formula, space group, theory, surface energy [J/m²]
CsSrRh4Ge4 (001) surface, P4/mmm, r2SCAN meta-GGA, 0.32
L12 TiPd3 (221) surface, -, r2SCAN+rVV10, 2.31
VMo (001) surface, P4/nmm, DFT (PBE), 3.16
AcGaGe (101) surface, I41md, r2SCAN meta-GGA, 0.98